We ran rev-vdW-DF2 on cyclo[CCH(O)CH2CH2CCHCH2CH] adsorbed on Ir(111) and found that its closest O(ads)–Ir(surf) contact is 1.98 Å, its closest C(ads)–Ir(surf) contact is 2.09 Å, its O-C bond length of the adsorbed species is 1.42 Å and its longest C–C bond in the adsorbed species is 1.54 Å. When the surface step NH3* + O* → NH2* + OH* on the (111) face of molybdenum is calculated with optB88-vdW//rev-vdW-DF2 (remark: not checked against measurements), the energy of reaction with all species adsorbed separately is -0.10 eV. We ran transition-state theory on optB88-vdW//r2SCAN+rVV10 on RuO4 adsorbed on a full inhibitor layer of acetic acid (bound by AcOH + OH* → C2H3O2* + H2O; 3.4 per nm²) on a-SiO2 (4.1 OH/nm²) (lateral cell area 1.45 nm², under 10 Pa of gas) (remark: not checked against measurements; one patch of a glass that a learned potential made; the slab has a lower form; with estimated vibrations) and found that its log10(equilibrium coverage) of the molecularly adsorbed species at 250 °C, as a fraction of sites and with reactions neglected is -6.2. We ran rev-vdW-DF2//r2SCAN+rVV10 on the removal of one surface atom as H2O(g) on initially clean wurtzite ZnO(10-10) surface after adsorption of 6.0 HF molecules per nm² (A = 1.34 nm² per surface cell) (remark: not checked against measurements; a rebuilt layer, which a real surface needn't reach; an upper bound) and found that its E_removal (easiest site found, any ligands from the surface) is 1.37 eV. When gaseous WSCl3 (name: trichlorosulfidotungsten) is calculated with ωB97M-V without VV10//ωB97X-D3(BJ) (remark: not checked against measurements), the orientationally averaged static electronic polarizability is 15.9 Å3. We ran HSE06 on r2SCAN geometries on an In atom (bonded to 6 O; 2.78 Å from the defect) at interstitial H (charge +1; as a hydroxyl; nearest metals Zn at 2.4 Å, In at 2.6 Å, In at 2.7 Å, In at 2.8 Å and In at 2.8 Å) in a-InGaZnO4 (cooling rate 3 K/ps) (remark: such values missed their lab check, which had only other elements; a learned potential made the glass) and found that its QCC C_Q for In-115 is -136 MHz. When a 4-atom Ni cluster on bare monoclinic HfO2(-111) (lowest form found, unreacted with the surface) is calculated with DFT (PBEsol) (remark: the same calculation in r2SCAN+rVV10 missed its lab check), the excess energy per atom relative to the bulk metal is 1.72 eV, the binding energy per atom relative to free atoms (positive = bound) is 3.74 eV and the energy required to break up into separate 2- and 2-atom clusters on the surface is 1.89 eV. We ran r2SCAN-D4/SMD//B3LYP-D4 on the aqueous oxidation of the Si-Si bond of SiH2(SiH3)-SiH3 (a cluster model of silicon) by H2O2 with NH3 (3 further explicit waters, etchant at 1 mol/L, its parts already together, multistep oxidation) (remark: this method missed its lab check) and found that its free energy of the pre-reaction complex with respect to the isolated reactants at 25 °C is 27.8 kJ/mol, its Gibbs free energy of the first transition state (Si-O bond formation and H transfer) relative to the separated reactants at 25 °C is 57.8 kJ/mol, its relative Gibbs energy of the intermediate adduct (25 °C, separated reactants taken as zero) is 51.6 kJ/mol, its ΔG(TS2) vs. separated reactants (Si–O forming, Si–Si and O–O breaking, 25 °C) is 55.2 kJ/mol and its Gibbs free energy of the product complex relative to the separated reactants at 25 °C is -459.2 kJ/mol. We ran r2SCAN+rVV10 on rescaled rev-vdW-DF2 geometries on Cl in place of one Si atom 4.2 Å below the Si-terminated MnP-type RhSi(011) surface (axes b < a < c) (remark: the same calculation in rev-vdW-DF2 missed its lab check on pure metals) and found that its Cl-for-Si substitutional energy with μ(Cl) = E(HCl, gas) − ½E(H2, gas) and μ(Si) = E(solid Si) per atom is 3.56 eV. When gas-phase RuOCl2 fragmenting into RuCl2 and atomic oxygen is calculated with CCSD(T)//ωB97X-D3(BJ) (remark: not checked against measurements; some of this molecule's thresholds have a large triples correction; a ground state's spin is unsure; spin-contaminated), the bond dissociation energy (BDE) at 0 K is 4.37 eV. We ran rev-vdW-DF2//r2SCAN+rVV10 on the reaction O-[C4H12NSi]* + MoCl5 → O-MoCl4* + [C4H12NSi]Cl at a full inhibitor layer of bis(dimethylamino)dimethylsilane (bound by SiMe2(NMe2)2 + H* → SiC4H12N* + C2H7N; 1.8 per nm²), less one molecule per cell, on amorphous Al2O3 with 7.2 OH per nm² (1.11 nm² cell) (remark: not checked against measurements; one patch of a glass that a learned potential made; other bonds change too; the slab has a lower form) and found that its energy of the adsorbed products relative to the separated reactants is -0.93 eV and its reaction energy from the separated reactants to the separated products is -0.62 eV. When the reaction N-H* + ZrCl4 → N-ZrCl3* + HCl (first ligand exchange) on β-Si3N4(0001) bearing 6.0 NH2 groups and 6.0 NH groups per nm² (lateral cell area of 1.50 nm²) is calculated with HSE06-D3(BJ)//r2SCAN+rVV10 (remark: r2SCAN+rVV10 missed its lab check on barriers; a higher saddle may lie on the way), the energy of the transition state above the separated reactants is -0.65 eV and the reverse reaction barrier measured from an intermediate is 0.69 eV.